Calculated properties

Q: What does r2SCAN shifted to the HSE06 gap give for Dy2O2Te (I4/mmm) (remark: 4f levels left out)?
A: The calculated onset energy in excess of the band gap E_g is 1.28 eV, the E_onset (direct absorption, α = 10/μm) is 3.17 eV, the 589 nm absorption coefficient due to k-conserving transitions is 0.00 per μm and the maximum theoretical PV efficiency for a 0.5-micrometer-thick absorber (direct absorption only) is 2.5 %.